Simulation summary

With r2SCAN+rVV10 shifted to the HSE06 gap, we obtain for Mn2SrSb2 in #164 a calculated energy difference ΔE (absorption onset minus band gap) of 1.15 eV, a photon energy at which the direct absorption coefficient reaches 10 μm⁻¹ of 2.27 eV, an absorption coefficient at 589 nm from direct transitions of 5.0 per μm and an ideal PCE at 0.5 μm absorber thickness (direct transitions only) of 7.1 %.
With DFT-r2SCAN, we obtain for In2Zn2YLa in #164 an avg. Bader charge (La) of 1.38 e, an avg. Bader charge (Y) of 1.57 e, an avg. Bader charge (Zn) of -0.55 e and an avg. Bader charge (In) of -0.92 e.
With DFT-r2SCAN, we obtain for ScRhP in Pnma an interband imaginary permittivity ε″ at 3 eV of 16 and an interband imaginary permittivity ε″ at 5 eV of 8.1.
Calculations on Cs3ZnBr5 in I4/mcm with r2SCAN+rVV10 yield a me* (DOS) of 0.41 m_e, an effective density of states in the conduction band at 300 K of 6.5e+18 cm⁻³, an energy separation between the two lowest conduction bands of 0.87 eV, a hole effective mass mp* of 4.6 m_e, a mh* (DOS) of 11 m_e and a valence-band effective DOS at 300 K of 9.3e+20 cm⁻³.
With r2SCAN+rVV10, we obtain for MgRbCsBr4 in #11 a minimum Mg–Br interatomic distance of 2.46 Å, a minimum Rb–Br interatomic distance of 3.42 Å and a minimum Cs–Br interatomic distance of 3.58 Å.
With DFT-r2SCAN, we obtain for MgSc6Sb2 in #189 a real permittivity ε′ at 633 nm of 0.53 and an ε″(633 nm) of 12.
Calculations on C12H8FeN2 in #11 with r2SCAN+rVV10 yield an elastic constant C44 of 3.9 GPa, an elastic constant C55 of 5.4 GPa, an elastic constant C66 of 8.5 GPa, an elastic constant C15 of 1.2 GPa, an elastic constant C25 of 2.4 GPa and an elastic constant C35 of -1.7 GPa.
With r2SCAN+rVV10, we obtain for C14H14F2N2NiO10S2 in P-1 a spin splitting between the valence band edges of 0.06 eV and an opposite-spin conduction band edge above the CBM of 0.00 eV.
Calculations on K3Mn2I2Cl5 in I4/mmm with r2SCAN+U+rVV10 yield a separation of the two highest valence bands in the VBM spin channel of 0.00 eV.
With DFT-r2SCAN, we obtain for Pd2NiMg4 in #166 a 400–700 nm absorption cross section per volume of a sphere in water in the small-particle limit of 25 μm²/μm³ and a 700–1350 nm absorption cross section per volume of a sphere in water in the small-particle limit of 4.1 μm²/μm³.
With DFT-r2SCAN, we obtain for Pd6NbSb in #123 an EFG Vzz (Nb) of 0.28 ×10²¹ V/m², a niobium electric field gradient (EFG) asymmetry parameter of 0.00, a magnitude of e²qQ/h at the Nb site of 2.20 MHz, a frequency of the uppermost Nb NQR line of 0.367 MHz, an EFG Vzz (Sb) of 1.26 ×10²¹ V/m² and an antimony electric field gradient (EFG) asymmetry parameter of 0.00.
With DFT-r2SCAN, we obtain for SnPt9Ti2 in #123 (remark: metallic, and in good metals electrons carry most of the heat) a B/G of 2.72, a vl of 4.52 km/s, a transverse speed of sound of 2.24 km/s, a Debye sound velocity vD of 2.52 km/s, a TD of 301 K and a κL,min of 0.81 W/mK.
Calculations on V2WCr in Fm-3m with DFT-r2SCAN yield an interband imaginary permittivity ε″ at 0.5 eV of 65, an interband imaginary permittivity ε″ at 0.75 eV of 52, an interband imaginary permittivity ε″ at 1 eV of 57, an interband imaginary permittivity ε″ at 1.25 eV of 42, an interband imaginary permittivity ε″ at 1.5 eV of 28 and an interband imaginary permittivity ε″ at 2 eV of 29.
With DFT-r2SCAN, we obtain for TaCoRuIr in Pmmm a Ta 5d partial density of states at the Fermi level per eV per Ta atom of 0.23, a Co 3d partial density of states at the Fermi level per eV per Co atom of 0.71, a Ru 4d partial density of states at the Fermi level per eV per Ru atom of 0.86 and an Ir 5d partial density of states at the Fermi level per eV per Ir atom of 0.48.
Calculations on PbTl4Cl6 in #167 with r2SCAN+rVV10 yield an E_above_hull of 36 meV/atom, a cohesive energy of 3.11 eV per atom, a ρ of 6.12 g/cc and an energy of formation including the spin-orbit interaction of -1.158 eV per atom.
With DFT-r2SCAN, we obtain for AgPd3Ba4 in #25 a 400–700 nm absorption cross section per volume of a sphere in water in the small-particle limit of 21 μm²/μm³ and a 700–1350 nm absorption cross section per volume of a sphere in water in the small-particle limit of 7.8 μm²/μm³.
With r2SCAN+rVV10, we obtain for anti-PbCl2-type rubidium sulfide a me*[001] of 0.32 m_e, a conduction-band effective mass along a of 0.32 m_e and a b-axis electron effective mass of 0.33 m_e.
With DFT-r2SCAN, we obtain for Pt2AgS4 in #227 an average QTAIM atomic volume of Ag of 22.2 Å³, an average QTAIM atomic volume of Pt of 16.6 Å³ and an average QTAIM atomic volume of S of 20.0 Å³.
Calculations on C2H2N4O3 in #14 with r2SCAN+rVV10 yield a b-axis electron effective mass of 3.3 m_e, an electron effective mass at 4° from the a axis of 10 m_e and an effective electron mass at 4° to the ab-plane normal of 27 m_e.
With DFT-r2SCAN, we obtain for Sc4AsSe3 in #65 a 400–700 nm absorption cross section per volume of a sphere in water in the small-particle limit of 16 μm²/μm³ and a 700–1350 nm absorption cross section per volume of a sphere in water in the small-particle limit of 23 μm²/μm³.
Calculations on Ni5Co4 in #139 with DFT-r2SCAN yield an avg. Bader charge (Co) of 0.13 e and an avg. Bader charge (Ni) of -0.10 e.
Calculations on Mo2NbTe4Se2 in #160 with r2SCAN+rVV10 yield an elastic constant C11 of 133 GPa, an elastic constant C12 of 33.3 GPa, an elastic constant C13 of 17.1 GPa, an elastic constant C33 of 36.0 GPa, an elastic constant C44 of 15.4 GPa and an elastic constant C14 of 1.3 GPa.
Calculations on C2H5Cl in #14 with r2SCAN+rVV10 yield an elastic constant C46 of 1.5 GPa.
Calculations on IrAgF6 in #12 with r2SCAN shifted to the HSE06 gap yield a photon energy at which the direct absorption coefficient reaches 10 μm⁻¹ of 1.56 eV and an ideal PCE at 0.5 μm absorber thickness (direct transitions only) of 29.0 %.